| Formula | Space group | Functional | ρ_calc [g/cm^3] | ⟨d_NN⟩ [angstrom] | Unit-cell parameter a [angstrom] | b-axis length [angstrom] | Cell length c [angstrom] | avg. NN distance at the Rh site (8 neighbors) [angstrom] |
|---|---|---|---|---|---|---|---|---|
| RhB2 | Pmmn, No. 59 | r²SCAN | 7.488 | 1.905 | 2.987 | 4.605 | 4.014 | 2.204 |